| Compound | System | Functional | Remark | Work function Φ [eV] |
|---|---|---|---|---|
| clean TiN(100) | inhibitor layer of CF3C2H4SH (bound by CF3C2H4SH → C3H4SF3* + ½ H2), supercell area 1.78 nm², surface density 0.6 molecules per nm² | r2SCAN+rVV10 | - | 2.95 |
| Ru(0001) (clean surface) | full inhibitor layer of (dimethylamino)dimethyl(octyl)silane (bound by SiMe2(nOct)(NMe2) → SiC12H28N* + ½ H2), supercell area 1.57 nm², surface density 1.9 molecules per nm² | r2SCAN+rVV10 | a molecule has in effect broken | 3.15 |